| crystal | space group | case | theory | remark | result |
|---|---|---|---|---|---|
| Al2GaP2Sb | #156 | - | DFT (LDA) | - | elastic constant C44 33.74 GPa; ν_H 0.277; theoretical Vickers hardness (H_v, empirical model) 5.728 GPa; longitudinal sound speed in the polycrystalline material 5.726 km s⁻¹; transverse elastic wave velocity in the polycrystal 3.179 km s⁻¹; Debye temperature (elastic) 372.5 K |
| WHfS4 | I-4 | - | MACE-MPA-0 (machine-learned potential) | - | elastic constant C44 7.86 GPa; ν_H 0.325; longitudinal sound speed in the polycrystalline material 2.403 km s⁻¹; transverse elastic wave velocity in the polycrystal 1.223 km s⁻¹; Debye temperature (elastic) 137.7 K |
| VTa4C5 | #139 | - | PET-OMAD-S (machine-learned potential) | - | elastic constant C44 121.1 GPa |
| GaIn2Sb3 | #156 | - | PET-MAD-S 1.6 (machine-learned potential) | - | elastic constant C44 20.88 GPa; ν_H 0.277; theoretical Vickers hardness (H_v, empirical model) 3.488 GPa; longitudinal sound speed in the polycrystalline material 3.667 km s⁻¹; transverse elastic wave velocity in the polycrystal 2.036 km s⁻¹; Debye temperature (elastic) 210.5 K |
| SnPtS4 | P-3m1 | - | PET-OMAD-S+D3(BJ) (machine-learned potential) | doubtful: it relaxed to a cell whose proportions differ from the given one's by over 8% | elastic constant C44 29.22 GPa; ν_H 0.273 |
| ordered Ge1.5Sn1.5N4 | #174 | - | SevenNet-0 (machine-learned potential) | - | elastic constant C44 42.06 GPa; ν_H 0.327; theoretical Vickers hardness (H_v, empirical model) 7.064 GPa; longitudinal sound speed in the polycrystalline material 5.767 km s⁻¹; transverse elastic wave velocity in the polycrystal 2.927 km s⁻¹; Debye temperature (elastic) 396.9 K |
| AlGaNP | #156 | - | PET-OMat-S (machine-learned potential) | - | elastic constant C44 51.52 GPa; ν_H 0.269; theoretical Vickers hardness (H_v, empirical model) 9.157 GPa; longitudinal sound speed in the polycrystalline material 7.098 km s⁻¹; transverse elastic wave velocity in the polycrystal 3.989 km s⁻¹; Debye temperature (elastic) 530.8 K |
| VHf3CN3 | #107 | - | MACE-MPA-0 (machine-learned potential) | - | elastic constant C44 138.6 GPa; ν_H 0.252; longitudinal sound speed in the polycrystalline material 6.319 km s⁻¹; transverse elastic wave velocity in the polycrystal 3.640 km s⁻¹; Debye temperature (elastic) 536.3 K |
| Ga3P2As | #156 | in the In3P2As lattice | GFN1-xTB (tight binding) | - | elastic constant C44 24.57 GPa; ν_H 0.146; longitudinal sound speed in the polycrystalline material 4.205 km s⁻¹; transverse elastic wave velocity in the polycrystal 2.708 km s⁻¹; Debye temperature (elastic) 294.9 K |
| ordered Hg0.375Zn0.625Te | #156 | - | Stillinger-Weber (force field) | - | elastic constant C44 14.66 GPa |
| HfTaAlC | P-3m1 | - | PET-OMat-S (machine-learned potential) | - | elastic constant C44 112.6 GPa; ν_H 0.226; longitudinal sound speed in the polycrystalline material 5.254 km s⁻¹; transverse elastic wave velocity in the polycrystal 3.124 km s⁻¹; Debye temperature (elastic) 412.5 K |
| Co4Ni4CN | #123 | - | MACE-MPA-0 (machine-learned potential) | - | elastic constant C44 57.57 GPa |
| Cd6S4SeTe | #156 | - | DFT-PBEsol | doubtful | elastic constant C44 13.21 GPa; ν_H 0.392; longitudinal sound speed in the polycrystalline material 3.706 km s⁻¹; transverse elastic wave velocity in the polycrystal 1.565 km s⁻¹; Debye temperature (elastic) 176.3 K |
| Nb2VCN2 | #164 | - | MACE-MPA-0 (machine-learned potential) | - | elastic constant C44 177.0 GPa; ν_H 0.290; longitudinal sound speed in the polycrystalline material 7.783 km s⁻¹; transverse elastic wave velocity in the polycrystal 4.231 km s⁻¹; Debye temperature (elastic) 645.4 K |
| Ti2PbSnO6 | #99 | - | MACE-MPA-0 (machine-learned potential) | - | elastic constant C44 25.95 GPa; ν_H 0.265; longitudinal sound speed in the polycrystalline material 4.478 km s⁻¹; transverse elastic wave velocity in the polycrystal 2.533 km s⁻¹; Debye temperature (elastic) 343.5 K |
| GeSi5 | #156 | - | GFN1-xTB (tight binding) | - | elastic constant C44 39.33 GPa; ν_H 0.273; theoretical Vickers hardness (H_v, empirical model) 6.701 GPa; longitudinal sound speed in the polycrystalline material 7.338 km s⁻¹; transverse elastic wave velocity in the polycrystal 4.099 km s⁻¹; Debye temperature (elastic) 482.5 K |